Computed values

a TaNbN₂(11-20) slab [P-6m2] (4.4-Å-thick slab) was studied in DFT-PBE, where its mean density of states in a window of roughly ±0.2 eV centred on EF equals 0.716 states/eV per atom. NiCuAl₂ [Imm2] was studied in DFT-PBE, where its mean density of states in a window of roughly ±0.2 eV centred on EF equals 0.384 states/eV per atom and its Fermi-surface average of vF equals 6.628 10⁵ m/s. PtCu [R-3m] was studied in DFT-PBE, where its mean density of states in a window of roughly ±0.2 eV centred on EF equals 0.506 states/eV per atom and its Fermi-surface average of vF equals 6.554 10⁵ m/s. Within r2SCAN+rVV10, a Nb₂Cr₂CN(010) slab [P2₁/m] (7.6-Å-thick slab) (remark: doubtful) is found to have a mean density of states in a window of roughly ±0.2 eV centred on EF of 0.485 states/eV per atom, a degree of spin polarisation around EF of 13.36 % and a maximum local spin moment of 2.145 μ_B. Within DFT-PBEsol, Co3Al4 [C2/m] is found to have a mean density of states in a window of roughly ±0.2 eV centred on EF of 0.889 states/eV per atom. The (11-20) surface of Ti3AlN4 [P3m1] (8.0 Å film) was studied in rev-vdW-DF2, where its mean density of states in a window of roughly ±0.2 eV centred on EF equals 0.395 states/eV per atom. Within r2SCAN+D3(BJ), a (001)-oriented film of TaSi₂ (roughly 8 Å in thickness, outermost Si sites occupied by Ge) is found to have a mean density of states in a window of roughly ±0.2 eV centred on EF of 0.516 states/eV per atom. A free-standing 2D crystal of tetragonal FeTe (2 monolayers) was studied in DFT (LDA), where its mean density of states in a window of roughly ±0.2 eV centred on EF equals 0.821 states/eV per atom, its degree of spin polarisation around EF equals -4.07 % and its maximum local spin moment equals 1.904 μ_B. The (11-20) surface of NbC [P63/mmc] (4.7 Å film) was studied in DFT-PBEsol, where its mean density of states in a window of roughly ±0.2 eV centred on EF equals 0.507 states/eV per atom. Within PBE+D3(BJ), a sheet of TiS2 [P-3m1] (5 layers) is found to have a mean density of states in a window of roughly ±0.2 eV centred on EF of 0.168 states/eV per atom. Within r2SCAN+D3(BJ)-ATM, the (11-20) surface of LuThAl6 [P-6m2] (15.7 Å film) is found to have a mean density of states in a window of roughly ±0.2 eV centred on EF of 0.417 states/eV per atom. a HfTiN₂(110) slab [P4/mmm] (6.5-Å-thick slab) was studied in DFT-r2SCAN, where its mean density of states in a window of roughly ±0.2 eV centred on EF equals 0.416 states/eV per atom. Within DFT-PBE, a (001) film of Fe (about 14 Å thick, with Cu for the outermost Fe) (remark: doubtful) is found to have a mean density of states in a window of roughly ±0.2 eV centred on EF of 1.179 states/eV per atom, a degree of spin polarisation around EF of -25.95 % and a maximum local spin moment of 1.880 μ_B. Within BLYP, a GeBiTe₂(11-20) slab [R-3m] (6.2-Å-thick slab) (remark: doubtful) is found to have a mean density of states in a window of roughly ±0.2 eV centred on EF of 0.544 states/eV per atom. a Ta₃Nb₂(001) slab [C2/m] (10.3-Å-thick slab) was studied in r2SCAN+rVV10, where its mean density of states in a window of roughly ±0.2 eV centred on EF equals 1.155 states/eV per atom. Zr₂TiSSe₅ [Cm] was studied in PBE+D3(BJ) (remark: doubtful), where its mean density of states in a window of roughly ±0.2 eV centred on EF equals 0.144 states/eV per atom. Within DFT (LDA), a (110) film of Sn (about 10 Å thick, with In for the outermost Sn) is found to have a mean density of states in a window of roughly ±0.2 eV centred on EF of 0.546 states/eV per atom. Within DFT-PBEsol, a Cr₂VAs₂I₂(001) slab [C2/m] (18.4-Å-thick slab) is found to have a mean density of states in a window of roughly ±0.2 eV centred on EF of 0.438 states/eV per atom, a degree of spin polarisation around EF of 50.98 % and a maximum local spin moment of 2.949 μ_B. NiO [Fm-3m] was studied in DFT-PBE (remark: not the ground state; doubtful), where its mean density of states in a window of roughly ±0.2 eV centred on EF equals 0.563 states/eV per atom and its degree of spin polarisation around EF equals 8.50 %. A free-standing 2D crystal of MoTe₂ [P2₁/m] (2 monolayers) was studied in LDA (VWN), where its mean density of states in a window of roughly ±0.2 eV centred on EF equals 0.324 states/eV per atom. A (0001)-oriented film of TaMo₄ (~14 Å thick ({111} of the parent cubic lattice)) was studied in DFT (LDA), where its mean density of states in a window of roughly ±0.2 eV centred on EF equals 0.730 states/eV per atom. A (11-20) film of CoPdNi (about 8 Å thick, with In for the outermost Pd) was studied in DFT-r2SCAN, where its mean density of states in a window of roughly ±0.2 eV centred on EF equals 0.901 states/eV per atom, its degree of spin polarisation around EF equals -62.92 % and its maximum local spin moment equals 2.095 μ_B. Within DFT-r2SCAN, an AgAl₃(11-20) slab [P-6m2] (7.2-Å-thick slab) (remark: doubtful) is found to have a mean density of states in a window of roughly ±0.2 eV centred on EF of 0.423 states/eV per atom. Within PBE+D3(BJ), VSe₂ [P-3m1] is found to have a mean density of states in a window of roughly ±0.2 eV centred on EF of 0.639 states/eV per atom, a Fermi-surface average of vF of 3.331 10⁵ m/s, a degree of spin polarisation around EF of -0.49 % and a maximum local spin moment of 0.493 μ_B.